When Ge on Al's site next to interstitial N in wurtzite AlN (space group P63mc) (charge -1, spin 1/2, about Cs symmetry, nucleus: N with 4 Al at 1.87 to 1.90 Å, 3.24 Å from the atom with the most spin) is calculated with HSE (remark: this charge is never the stable one), the principal ¹⁴N hyperfine value (smallest in size) is 8.54 MHz, the principal ¹⁴N hyperfine value (middle in size) is 8.59 MHz, the principal ¹⁴N hyperfine value (largest in size) is 12.0 MHz and the core-polarization part of the isotropic ¹⁴N hyperfine coupling is -0.79 MHz.